Compound, Case, Functional, Remark, Stable charge with the Fermi level at the VBM of Al0.25Ga0.75N [e], Stable charge with the Fermi level at the CBM of Al0.25Ga0.75N [e]
"interfacial N dangling bond backed by two Ga and one Al, with F added, in Si3N4 on the polar faces of Al0.25Ga0.75N", 1.1 Å into the Al0.25Ga0.75N from its (000-1) nitrogen-face interface with Si3N4 (interface 2), r2SCAN, one site in one model; shallow levels aren't counted; a lower structure may be missing; the passivant doesn't stay bonded at the defect; the defect moves or rebonds away from this site; a nearby site is lower; a lower state of another sort isn't counted; its depth differs with its charge, 0.00, -2
N dangling bond (backed by two Ga and one Al) with Se in place of the N near the interface of Al2O3 on Al0.25Ga0.75N(0001), 1.3 Å into the Al0.25Ga0.75N from its (000-1) nitrogen-face interface with Al2O3 (interface 2), HISS, one site in one model; shallow levels aren't counted, 1, 0.00